DFT results

crystal, symmetry, method, density of states within about 0.4 eV of the Fermi energy [states/eV per atom], spin polarization around the Fermi energy [%], largest atomic spin magnetic moment [Bohr magnetons]
ZrIrCo4, F-43m, DFT-LDA, 1.361, -51.24, 1.371